The (110) surface of half-Heusler HfIrBi (space group F$\bar{4}$3m) was studied in r2SCAN+rVV10, where its γ$_{surf}$ equals 1.76 J m-2.

hexagonal BiTaNb$_{2}$S$_{6}$ (space group P6$_{3}$22) was studied in DFT-HSE06, where its net magnetization equals 0.00 μB per atom.

monoclinic Li$_{2}$NiGeO$_{4}$ (space group C2/m) was studied in DFT-HSE06, where its maximum atomic magnetic moment μ$_{max}$ equals 1.69 Bohr magnetons, its net magnetization equals 0.00 T and its min(E$_{non}$-FM) − E$_{FM}$ equals -4 meV per magnetic atom.

CaLa2Te4 (space group I-42d) was studied in Boltzmann equation in r2SCAN+rVV10, where its fractional contribution of intermode tunnelling to κ$_{ph}$ at T = 300 K from the phonon Boltzmann equation in r2SCAN equals 18.98 %, its lattice thermal conductivity anisotropy ratio κ$_{max}$/κ$_{min}$ at 300 K (BTE, r2SCAN) equals 1.03, its lowest directional κ$_{L}$ at 300 K (r2SCAN, phonon BTE) equals 0.98 W/(m·K), its ⟨Γ/ω⟩ (phonon BTE, r2SCAN, 300 K) equals 2.33 % and its isotropic average of the lattice thermal conductivity tensor at 300 K (Boltzmann transport, r2SCAN meta-GGA) equals 0.99 W/(m·K).